subsurface interstitial H under the Cu(100) surface, the most weakly bound atom of an adsorbed layer of 10.2 H atoms/nm² (6 per cell), with the others left on the surface, most stable site up to 2.15 Å deep
functional: rev-vdW-DF2
remark: this method missed its lab check on pure metals; a host atom moved far off its site; metastable, as a structure with another adatom moved lies lower; reference state: metastable, as a structure with another adatom moved lies lower
energy relative to the adsorbed state H*: 0.30 eV

interstitial H in the Mo(100) subsurface, 8 H adatoms per cell (10.1 nm⁻²), the most weakly bound one moved to its preferred site between 2.15 and 4.3 Å deep while the rest remain adsorbed
functional: RPBE on rescaled rev-vdW-DF2 geometries
remark: the same calculation in rev-vdW-DF2 missed its lab check on pure metals
energy relative to the adsorbed state H*: 1.01 eV

interstitial H impurity in the subsurface of Rh(211) (stepped), 15.5 H/nm² adlayer (11 per cell), weakest-bound atom placed in its most stable position at most 2.15 Å beneath the surface, all others adsorbed
functional: r2SCAN+rVV10 on rescaled rev-vdW-DF2 geometries
remark: the same calculation in rev-vdW-DF2 missed its lab check on pure metals; the slab may have a lower magnetic state
energy relative to the adsorbed state H*: 0.61 eV